{"formula": "rhombohedral BaCeO2F2", "sg": "R3m, rhombohedral", "xc": "r2SCAN", "remark": "doubtful: it includes the strain energy of another functional's geometry", "formation energy [eV/atom]": -3.79}
{"formula": "monoclinic Sc2TaNbO8", "sg": "P2, monoclinic", "xc": "PBE", "formation energy [eV/atom]": -3.16}
{"formula": "orthorhombic CaTiO3", "xc": "SevenNet-l3i5 (machine-learned potential)", "formation energy [eV/atom]": -3.15, "measured": "formation enthalpy -1660.6 kJ/mol, or -3.4422 eV/atom (298 K)"}
{"formula": "D1a MoNi4", "xc": "MACE-MPA-0 (machine-learned potential)", "formation energy [eV/atom]": -0.08}